According to r²SCAN+rVV10, an isolated Pd adatom on 2 ML of pseudomorphic Pd on W(110) (remark: the added element's arrangement is assumed) has a distance to the nearest Pd atom (at its lowest site) of 2.57 Å, a height above the clean surface's outermost atom (at its lowest site) of 1.69 Å, a Bader charge (at its lowest site) of 0.01 e and a magnitude of its Hirshfeld spin moment (at its lowest site) of 0.00 μB.

According to DFT (PBEsol), Cl_1 on Pd(111) has a distance to the nearest Pd atom (at its lowest site) of 2.38 Å, a height above the clean surface's outermost atom (at its lowest site) of 1.74 Å, a Bader charge (at its lowest site) of -0.32 e, a magnitude of its Hirshfeld spin moment (at its lowest site) of 0.00 μB and an energy in the hcp hollow less that in the fcc hollow of 0.150 eV.